Mg2ScZrAu2Ag2 [P-4m2, #115] by PET-OMat-S (machine-learned potential) → ΔH_f -0.47 eV per atom
L12 TiIr3 by PBEsol → ΔH_f -0.73 eV per atom
Ca6SeTe2S3 [C2, #5] by PET-OMAD-S (machine-learned potential) → ΔH_f -1.96 eV per atom
Nb3Cr [P4/mmm, #123] by RPA@r2SCAN → ΔH_f 0.05 eV per atom
Al4As3Sb [Pmm2, #25] by r2SCAN+rVV10 → ΔH_f -0.49 eV per atom
V4Rh4ZnIn3 [I4mm, #107] by PBEsol → ΔH_f -0.28 eV per atom
Na5PS [P4/mmm, #123] by SOGGA → ΔH_f -0.55 eV per atom
NaAgZnS2 [P3m1, #156] by BEEF-vdW → ΔH_f -0.64 eV per atom
Pd3Pt2AuIn6 [Immm] by PET-OMat-S (machine-learned potential) → ΔH_f -0.41 eV per atom
Pb7Si [R3m, #160] by AM05 (remark: doubtful: it includes the strain energy of another functional's geometry) → ΔH_f 0.36 eV per atom
NbPt2Ag [P4/mmm] by PBEsol → ΔH_f -0.33 eV per atom
Ca3GeO5 [P-43m, #215] by MS1 → ΔH_f -2.67 eV per atom
YBiO4 [P2/c, #13] by LDA (remark: doubtful: it includes the strain energy of another functional's geometry) → ΔH_f -2.42 eV per atom
Mo3Bi [Pm-3n, #223] by HSE06 (remark: doubtful: it includes the strain energy of another functional's geometry) → ΔH_f 0.51 eV per atom
TaVGe [P4/nmm, #129] by r²SCAN → ΔH_f -0.43 eV per atom
AgCu2VSe4 [P-42m, #111] by TM → ΔH_f -0.36 eV per atom
Cd4PbS4Se [R3m, #160] by r2SCAN+SOC (remark: doubtful: it includes the strain energy of another functional's geometry) → ΔH_f -0.70 eV per atom
CsCuSe [Cmcm] by WC → ΔH_f -0.65 eV per atom
RbSiH2 [C2, #5] by r2SCAN+SOC → ΔH_f -0.17 eV per atom
ZrAg2Ga [I4/mmm, #139] by PET-OMAD-S (machine-learned potential) → ΔH_f -0.18 eV per atom
AuNi2In [I-4m2, #119] by RPA@r2SCAN → ΔH_f -0.07 eV per atom
InVO4 [Cmcm, #63] by LDA → ΔH_f -2.34 eV per atom
Ag4HClBr2 [P2/m, #10] by PBEsol → ΔH_f -0.23 eV per atom
YVSe4 [I41/amd, #141] by r²SCAN → ΔH_f -1.20 eV per atom
Mg2CdHgSSe3 [Amm2, #38] by LAK → ΔH_f -0.96 eV per atom
MgSiO3 post-perovskite [Cmcm, #63] by rev-vdW-DF2 → ΔH_f -2.82 eV per atom [expt.: MgSiO3 (enstatite, Pbca): formation enthalpy = -1548.9 kJ/mol (298 K)]
Sn3Pb3Si4Ge2 [Cm, #8] by LDA → ΔH_f 0.18 eV per atom
Ru2PtCu2Al3 [Cmm2, #35] by r²SCAN → ΔH_f -0.37 eV per atom
SrCdAsI [R-3m, #166] by HSE06+D3(BJ) → ΔH_f -1.29 eV per atom
PtTeBr2 [P21/m] by SCAN+rVV10 (remark: doubtful: it includes the strain energy of another functional's geometry) → ΔH_f -0.58 eV per atom
half-Heusler ZrRuTe by RPA@r2SCAN → ΔH_f -0.77 eV per atom
inverse Heusler Mn2RuSn by PBEsol (remark: doubtful: the cells may be in different spin or electronic states, so their differences needn't come from the stated change) → ΔH_f 0.15 eV per atom